Within GW (G0W0 from r²SCAN), AlFO₃Te [P2₁/c] is found to have a calculated bandgap of 6.52 eV.
PSn₃Y₅ [P6₃/mcm] was studied in r²SCAN, where its colour parameter L* equals 75, its a* equals 0.00, its b* coordinate in CIELAB colour space equals 3 and its C* (CIELAB color) equals 3.
Ag₂SnTe₂ [C2/c] was studied in r²SCAN+rVV10, where its convex hull distance ΔE_hull equals 102 meV/atom, its cohesive energy (E_coh) equals 3.03 eV atom⁻¹, its density equals 6.86 g/cm^3 and its formation energy with SOC equals -0.056 eV atom⁻¹.
Within r²SCAN, Co₂GaNi₉ [P4/mmm] is found to have a partial DOS of Co 3d states at EF per eV and Co atom of 0.81, a partial DOS of Ni 3d states at EF per eV and Ni atom of 0.69, a partial DOS of Ga 4s states at EF per eV and Ga atom of 0.055 and a partial DOS of Ga 4p states at EF per eV and Ga atom of 0.17.
AsCa₄P₂ [I-42d] was studied in r²SCAN, where its nearest-neighbour bond length d(Ca–P) equals 2.88 Å and its nearest-neighbour bond length d(Ca–As) equals 2.94 Å.
Within HSE, Br₂F₄HfRb₂ [I4/mmm] is found to have a calculated min. direct gap of 6.73 eV, a calculated energy gap including spin-orbit interaction of 6.61 eV and a calculated direct band gap with SOC of 6.61 eV.
Within r²SCAN, AlCuTa [Amm2] is found to have an elastic constant C11 of 335 GPa, an elastic constant C12 of 106 GPa, an elastic constant C13 of 114 GPa, an elastic constant C22 of 332 GPa, an elastic constant C23 of 100 GPa and an elastic constant C33 of 347 GPa.
NbRh₂Sb₂Y [Pmn2₁] was studied in r²SCAN, where its n(Sb 5s) per atom summed over filled states equals 1.5, its VBM-referenced center of mass of the occupied Sb 5s partial DOS equals -9.96 eV, its n(Sb 5p) per atom summed over filled states equals 3.5 and its VBM-referenced center of mass of the occupied Sb 5p partial DOS equals -3.27 eV.